Simulation summary

InAl3N2As2 (space group P3m1), +0.5% biaxial strain in the (11-20) plane by DFT (r2SCAN) → density of states within about 0.2 eV of the Fermi level 0.057 states/eV per atom, energy relative to the unstrained cell 0.480 meV/atom, mean in-plane stress, positive in tension 0.873 GPa
Bi2TmO4Br (space group P4/mmm, tetragonal), (001)-plane biaxial strain: -1.5% by v2-sregTM → density of states within about 0.2 eV of the Fermi level 0.634 states/eV per atom, spin polarisation near the Fermi level -100 %, largest spin moment on one atom 1.913 μB
CaYIr4 intermetallic (space group F-43m, cubic), (001)-plane biaxial strain: +1% by DFT-PBEsol → density of states within about 0.2 eV of the Fermi level 0.901 states/eV per atom, energy relative to the unstrained cell 2.806 meV/atom, mean in-plane stress, positive in tension 2.565 GPa
LaHfRh2 intermetallic (space group P4/mmm, tetragonal) by hybrid DFT (HSE06) → density of states within about 0.2 eV of the Fermi level 0.576 states/eV per atom, mean Fermi velocity 4.230 10⁵ m/s, shear modulus (Hill average) 26.95 GPa, Young's modulus (Hill average) 75.58 GPa, elastic constant C11 156.6 GPa, elastic constant C12 114.0 GPa